Calculated properties

Ce-doped polar orthorhombic Hf0.5Zr0.5O2 (Pca2₁) with Ce on 3.12% of cation sites, stress-free, one quasi-random Zr16Hf15CeO64 cell, single domain, axis 1 the long one and 3 along the polarization as counted from fluorite by r2SCAN (remark: not checked against measurements) => stiffness coefficient C11 363 GPa, stiffness coefficient C22 398 GPa, stiffness coefficient C33 389 GPa, stiffness coefficient C23 130 GPa, stiffness coefficient C13 107 GPa, stiffness coefficient C12 141 GPa
hydroxylated α-cristobalite SiO2(101) (single silanols, 4.9 OH/nm²), F atom (in F3Ge; bonded to Ge; one of 3 alike) of reacted GeF4 (split into F3GeHO (with OH from the slab, with no bond to the surface) and F (on Si)), coverage 0.61 per nm² by r2SCAN+rVV10 (remark: other products may be lower) => bonded F–Ge distance 1.70 Å, height h above the top non-H atom of the adsorbate-free slab 2.0 Å
hydroxylated (-111) face of monoclinic-phase ZrO2 bearing 4.5 bridging OH groups per square nanometer, O atom (bonded to C; one of 5 alike) of intact adsorbed Mo(CO)6, coverage 0.75 per nm² by r2SCAN ΔSCF on r2SCAN+rVV10 geometries (remark: not checked against measurements) => core-level O 1s binding-energy shift (relative to O bonded to C in gaseous hexacarbonylmolybdenum) -0.56 eV, initial-state part of the O 1s shift (relative to O bonded to C in gaseous hexacarbonylmolybdenum) 0.26 eV, final-state (screening) part of the O 1s shift (relative to O bonded to C in gaseous hexacarbonylmolybdenum) -0.82 eV
W (110), bare, reaction Mo(CO)6 → Mo(CO)5* + CO* at a full inhibitor layer of methanethiol (bound by MeSH → CH3S* + ½ H2; 8.1 per nm²), 1.48 nm² cell by rev-vdW-DF2//r2SCAN+rVV10 (remark: not checked against measurements; a higher saddle may lie on the way; other bonds change too; the inhibitors move aside, over an unknown barrier; the top may be a constrained point on the way into the layer) => transition-state energy referenced to the reactants at infinite separation 2.93 eV, change in transition-state energy on inhibition, inhibited minus uninhibited, most favourable site on each surface 7.77 eV
fluorite-type NiSi2, Cr_Ni defect by RPBE (remark: not checked against measurements) => elastic dipole P, with P_ij = P δ_ij (positive for expansion of the host) -2.3 eV
As on Ga's site near the interface of Al2O3 on As-terminated In0.5Ga0.5As(001), 8.4 Å into the In0.5Ga0.5As from interface 2, the lower As-terminated (001) face of In0.5Ga0.5As against Al2O3, at a site bonded to 4 As by HISS (remark: one site in one model; shallow levels aren't counted) => equilibrium trap charge state with the Fermi level at E_v of In0.5Ga0.5As 2 e, thermodynamically stable charge state at E_F = E_CBM in In0.5Ga0.5As 0.00 e
bare monoclinic HfO2(-111), ordered monolayer of the carboxylic acid C19H38O2 (R-COOH → RCOO* + H*, R = octadecyl, H* on a surface anion), 4.58 molecules per nm², 2 per cell by optB88-vdW on rev-vdW-DF2 geometries (remark: not checked against measurements) => SAM formation energy per molecule vs the unfunctionalized surface and gas-phase precursor (negative if exothermic) -4.23 eV
bulk body-centred tetragonal (P42/mnm) AlN by r2SCAN on r2SCAN+rVV10 geometries (remark: not checked against measurements) => total energy with respect to the bulk wurtzite structure (space group P63mc) 63.7 meV per cation
gaseous V(tBu)Cl3 by PBE0-D3(BJ) => d_V-C (central atom-ligand bond) 1.986 Å, min. d(V-Cl) (central atom–ligand) 2.159 Å, max. V-Cl bond length (central atom to ligand) 2.176 Å, central V atomic charge from intrinsic atomic orbitals 1.17 e, net atomic charge of the central vanadium atom by Bader partitioning 1.76 e
SiC (P63mc), interstitial He at the triple Shockley stacking fault (5,3) on (0001), 4H polytype, Zhdanov numbers counted towards the Si face, charge 0, relative to its lowest site in the bulk by HSE06 on r2SCAN geometries (VASP) (remark: not checked against measurements) => site energy at 0.3 Å from the fault center toward the anion face, next to 4 Si 0.569 eV, relative defect energy ΔE at a site with 3 silicon and 3 carbon neighbours, 2.4 Å from the fault mid-plane on the cation-face side -0.003 eV
amorphous Al2O3 on amorphous SiO2, O atom (bonded to 1 Si at 1.77 Å and 2 Al at 1.89 to 1.92 Å; 1.7 Å from the defect's centre; 0.4 Å into the amorphous SiO2 from the interface) at an O vacancy (charge +2; 1.2 Å into the amorphous Al2O3 from the interface) in a stack by r2SCAN ΔSCF on HSE06 geometries (remark: atoms' shifts narrowly missed their lab check; one small model of the interface; includes a wider rearrangement of the stack; includes this model's interface dipole) => O 1s BE shift (reference: mean peak position inside the amorphous Al2O3, defect absent) 2.95 eV
AlB2-type MgB2 (P6/mmm), r2SCAN structure by PBEsol => ρ₀λ product along a (constant mean free path approximation) 8.39 ×10⁻¹⁶ Ω m², c-axis ρ₀λ figure of merit in the constant-mean-free-path approximation 10.6 ×10⁻¹⁶ Ω m², ρ·λ (constant-MFP model, with ρ taken as 3/Tr σ) 9.01 ×10⁻¹⁶ Ω m²
Ga2O3 with an amorphous structure, O atom (bonded to 3 Ga; 3.99 Å from the defect) at an O vacancy (charge 0; the missing O was bonded to 3 Ga; nearest metals Ga at 1.6 Å, Ga at 1.6 Å, Ga at 1.9 Å, Ga at 3.4 Å and Ga at 3.5 Å) by LAK on r2SCAN geometries (remark: such values missed their lab check; a learned potential made the glass; the sign means little, as η is near 1) => ¹⁷O C_Q 2.64 MHz
gas-phase reaction SiH2I2 → SiHI + HI by rev-vdW-DF2//PBE0-D3(BJ) (remark: not checked against measurements) => ΔH_r(T = 298 K) 235.1 kJ/mol
gaseous Ir(CO)(NO), name: carbonyl(nitrosyl)iridium by ωB97M-V//ωB97X-D3(BJ) (remark: not checked against measurements; the double hybrid and the other functionals disagree; spin-contaminated) => AEA 1.53 eV
the aqueous cleavage of the Si-N bond of Si(NH2)3-NH2 (a cluster model of silicon nitride) by water (helped by acetic acid), 3 further explicit waters, etchant at 1 mol/L, associative path by PBE0-D3(BJ)/SMD//B3LYP-D4 (remark: this method missed its lab check; ωB97M-V's Si-N barriers are far below those from measured etch rates) => ΔG‡(25 °C, largest rise from reactants or any earlier minimum) 38.6 kJ/mol, lg(k/s⁻¹) per bond from Eyring theory at 25 °C and c(etchant) = 1 mol/L 6.0
bare (111)-oriented copper surface, P atom (bonded to 3 H, and to Cu of the surface) of intact adsorbed PH3, coverage 1.14 per nm² by PBEsol ΔSCF on r2SCAN+rVV10 geometries (remark: its lab check passed, but had no case like this) => Fermi-referenced P 2p3/2 XPS binding energy calibrated to a single measured peak 130.91 eV
O-site N dopant in low-density a-InGaZnO4 (5.24 g/cc), at an O site originally bonded to Ga at 1.82 Å, Ga at 1.89 Å, Zn at 2.03 Å, Fermi level at the conduction band minimum, against ½N2 and ½O2 by DD-PBE0 (remark: a learned potential made the glass; not checked against measurements, and a related check on crystals missed; one site in one model) => E^f (q = +1) 6.84 eV, E^f (q = -1) 3.44 eV
isolated neutral He–Mo atom pair, lowest electronic state found, classical scattering by the repulsive part of the potential, by centre-of-mass energy by scalar-relativistic r2SCAN (remark: not checked against measurements) => transport cross section at 100 eV 1.61 Å², transport cross section at 300 eV 0.813 Å², transport cross section at 1000 eV 0.325 Å², transport cross section at 3000 eV 0.113 Å²
SiI3CH2CHCH2 adsorbed on Si-terminated PtSi(011) (axes b < a < c) by r2SCAN+rVV10//rev-vdW-DF2 (remark: the same calculation in rev-vdW-DF2 missed its lab check on binding energies) => harmonic ΔG_ads at 200 °C, 10 Pa -0.77 eV, harmonic ΔG_ads at 300 °C, 10 Pa -0.44 eV, harmonic ΔG_ads at 400 °C, 10 Pa -0.11 eV
electron-induced cleavage of a free BF(NH2) molecule into neutral BF, the NH2⁺ fragment ion and 2 outgoing electrons by r2SCAN-D4//ωB97X-D3(BJ) (remark: not checked against measurements) => 0 K thermochemical limit for the reaction 14.72 eV
anatase TiO2(101) with 1.7 HCl per nm² adsorbed on the clean surface, 1.16 nm² cell by r2SCAN+rVV10 => Bader charge state (average net charge) of newly added H attached to 1 O 0.63 e, d_H-O (avg.), added H bound to 1 O 0.967 Å
amorphous In-Ga-O with In:Ga = 1:2, O atom (bonded to 3 Ga; 2.84 Å from the defect) at an O vacancy (charge 0; the missing O was bonded to 2 In and 2 Ga; nearest metals Ga at 1.5 Å, In at 1.9 Å, In at 2.3 Å, Ga at 2.5 Å and Ga at 3.4 Å) by r2SCAN (remark: not checked against measurements; a learned potential made the glass; with the core hole its sign may differ) => O 1s XPS binding energy shift (initial-state approximation) referenced to the mean of all O sites in the defect-free film -0.34 eV, O 1s binding energy shift in the initial-state approximation, relative to the same atom without the defect 0.07 eV
LuSi (Cmcm), v_Lu defect by r2SCAN => relaxation volume V_rel calculated with a supercell of 96 lattice sites -1.7 Å^3
amorphous Ga-Zn-O with Ga:Zn = 1:1, O atom (bonded to 1 Ga and 3 Zn; 2.64 Å from the defect) at an O vacancy holding one H (charge +1; as H on metal; the missing O was bonded to 2 Ga and 2 Zn; nearest metals Ga at 1.8 Å, Zn at 2.0 Å, Ga at 2.5 Å, Zn at 2.7 Å and Zn at 2.9 Å) by HSE06 on r2SCAN geometries (remark: such values missed their lab check; a learned potential made the glass) => ¹⁷O C_Q 3.13 MHz
otherwise Cl-terminated Si(001)-(2×1), reaction Cl* + H* → HCl(g) (recombinative desorption) at the two atoms of one dimer (Ge-Cl and Ge-H), 2.36 nm² cell by r2SCAN+rVV10 => TS distance between the Cl and H atoms that become bonded 1.42 Å, TS bond length of the Ge–H bond that is cleaved 2.11 Å, TS bond length of the Ge–Cl bond that is cleaved 2.51 Å, lower bound on the imaginary mode frequency at the first-order saddle point 176 cm-1
interstitial H in amorphous In-Ga-Zn oxide (In:Ga:Zn = 5:1:3), 168-atom sample no. 5, Fermi level at the conduction band minimum, against ½H2 by r2SCAN (remark: a learned potential made the glass; not checked against measurements) => defect formation energy at the lowest-energy site, q = +1 -1.80 eV, ΔE_f(q = -1) at the lowest-energy site, with q = -1 limited to the hydride 1.18 eV
magnesium- and germanium-codoped wurtzite AlN, with 12.5% and 12.5% of cation sites occupied, respectively, stress-free, one quasi-random Al36Mg6Ge6N48 cell by LDA (remark: the same calculation in r2SCAN+rVV10 missed its lab check) => square of the thickness-mode electromechanical coupling factor k_t 7.4 %
(111) surface of germanium with every outermost atom terminated by a single hydrogen atom, etch step (*Ge)3Ge(OH) + HF(g) → (*Ge)2GeF(OH) + *GeH (HF breaking the Ge-Ge back bond), 1.25 nm² cell by transition-state theory on RPBE//r2SCAN+rVV10 (remark: r2SCAN+rVV10 missed its lab check on barriers) => log10 of the rate constant in s⁻¹ for reaction from the adsorbed state at 25 °C -22.7, log10 of the rate constant in s⁻¹ for reaction from the adsorbed state at 250 °C -7.5
gaseous GeHF, name: fluorogermylene by ωB97X-D3(BJ) => zero-point vibrational energy 0.209 eV
hydrogenated a-SiCN containing 39 atom % H (Si36N22C28H54 supercell), reaction Si-CH3 + H2S → Si-SH + CH4 of one molecule with one Si-CH3 bond, at one 1.87 Å bond picked for a low product, with the attacked Si bonded to 2 N and 2 C, and the leaving C to 3 H and 1 Si at angles of 109°, 110° and 114° to the bond by r2SCAN on r2SCAN+rVV10 geometries (remark: barely checked against measurements; the glass is a bond-switching model; other bonds change too; probably about 0.2 eV too low, to judge by coupled cluster on molecules) => E(TS) − E(free molecule) − E(empty glass) 2.09 eV, E_a (from the molecule's lowest state next to the bond) 2.01 eV
additional aluminum atom in an amorphous SiBCN matrix containing 8% hydrogen, Fermi level at mid-gap by r2SCAN+rVV10 on r2SCAN geometries (remark: not checked against measurements; the glass is a bond-switching model; the guest binds to a flaw of the glass in some cells) => most stable charge state 1 e